DFT-PBEsol predicts that bismuth oxytelluride (Bi$_{2}$O$_{2}$Te) (I4/mmm) has a N(E) within ~0.2 eV of E$_{F}$ of 0.053 states/eV per atom.
DFT-HSE06 gives Sr2SnTiO6 (P4/mmm) a calculated lowest direct band-gap energy E$_{dir}$ of 3.791 eV.
HSE06@PBE predicts that AlLaS$_{8}$Ta$_{2}$ (C2) has a calculated VBM–CBM gap of 1.61 eV.
DFT-PBE gives GeO$_{8}$Si$_{3}$ (C2/m) an effective mass of electrons of 0.42 m_e.